| Formula | Case | Method | Remark | Result |
|---|---|---|---|---|
| alpha-SnO | missing oxygen atom (V_O), charge +2, atom: O with 4 Sn at 2.16 to 2.42 Å, 2.5 Å from the defect | PBEsol ΔSCF on r2SCAN geometries | such values missed their lab check | core-level O 1s binding-energy shift (relative to the perfect crystal) 0.37 eV |
| bare Cu(111) | reaction [C5H7O2]* + HfCp(NMe2)3 → NMe2* + [C5H7O2]Hf(C5H5)(NMe2)2* (HfCp(NMe2)3 = (cyclopentadienyl)tris(dimethylamido)hafnium) at a full inhibitor layer of acetylacetone (enol) (bound by Hacac → C5H7O2* + ½ H2; 2.7 per nm²), 1.48 nm² cell, gas at 10 Pa | transition-state theory on rev-vdW-DF2//r2SCAN+rVV10 | not checked against measurements; a product has no bond to the surface, and might desorb; an unconfirmed saddle; with estimated vibrations | log10 of the net rate per site in s⁻¹, ignoring competing reactions (150 °C) -14.3; log10 of the net rate per site in s⁻¹, ignoring competing reactions (250 °C) -12.1; log10 of the net rate per site in s⁻¹, ignoring competing reactions (350 °C) -10.5 |